First-principles data

At the r2SCAN level, rutile GeO2 (P42/mnm) containing 1.5×10²¹ cm⁻³ substitutional Nb on Ge sites (4.17% site fraction) (periodically repeated neutral dopants, lattice constants fixed at the undoped r2SCAN values, no SOC) (remark: not checked against measurements) shows a mean energy of the lowest majority-spin Nb d level in the conduction band (above the valence band edge) of 3.85 eV, a bottom of the lowest majority-spin Nb d level in the conduction band (above the valence band edge) of 3.79 eV, a top of the lowest majority-spin Nb d level in the conduction band (above the valence band edge) of 3.93 eV, a filling of the lowest majority-spin Nb d level in the conduction band of 0.0 % and a share on Nb of the lowest majority-spin Nb d level in the conduction band of 68 %.